First-principles data

MACE-MPA-0 (machine-learned potential) predicts that Na3AuO2 in P42/mnm has a heat of formation of -1.19 eV per atom.

PET-OMat-S (machine-learned potential) predicts that the Si$_{\mathrm{Pt}}$ defect in L10 NiPt in P4/mmm, #123 (1 of 16 replaced) has an energy of substitution of -1.16 eV.

r2SCAN gives KRbSn2S3 in R-3m a heat of formation of -0.85 eV per atom.

PET-OMat-S (machine-learned potential) predicts that the Te$_{\mathrm{Br}}$ defect in tetragonal Cs$_{2}$HfBrI$_{5}$ in I4mm, #107 (1 of 4 replaced) has an energy of substitution of 2.46 eV.

HSE06 gives monoclinic Mg$_{2}$IrZn$_{2}$(001) surface in C2/c, #15 (slab thickness = 9.9 Å) a mean density of states in a window of roughly ±0.2 eV centred on E$_{F}$ of 0.266 states/eV per atom.

HSE06 predicts that monoclinic Ga$_{4}$B$_{3}$As$_{7}$ in Cm, #8 has a computed max. energy gap near E$_{F}$ of 0.916 eV and a computed energy gap between occupied and unoccupied states of 0.916 eV.

EV93 predicts that a freestanding sheet of rhombohedral TiP$_{2}$S$_{6}$ in R3, #146 (layer count 2) has a hole eff. mass (directional harmonic avg.) of 1.089 m0.

HSE06+D3(BJ) gives the neutral V$_{\mathrm{Se}}$ defect (site 1 of 7) in trigonal TiPt$_{4}$S$_{3}$Se$_{7}$ in P3m1, #156 (supercell of 45 atoms) (remark: doubtful: the average over energy may be far from the value at the Fermi level itself, and can even change the other way) a mean density of states in a window of roughly ±0.4 eV centred on E$_{F}$ of 0.162 states/eV per atom.

AM05 predicts that the Ni$_{\mathrm{Pd}}$ defect in monoclinic Pd$_{2}$Cu$_{3}$ in C2/m, #12 (1 of 12 replaced) has a mean density of states in a window of roughly ±0.4 eV centred on E$_{F}$ of 0.490 states/eV per atom.

SCAN+rVV10 gives trigonal Sr$_{2}$CdO$_{3}$(10$\bar{1}$0) surface in P$\bar{3}$m1, #164 (slab thickness = 12.3 Å) an ionization potential of 4.14 eV.

PET-OMAD-S (machine-learned potential) predicts that a neutral Si vacancy (5-fold site) in Ca2MgPt4Si3 in P-4m2 (30-atom cell, from the pure elements) has a defect formation energy of 2.06 eV.

TM gives a two-dimensional (2D) nanosheet of CeH₂O₆P₂ in No. 164 (1 monolayer) an ionization potential of 6.71 eV.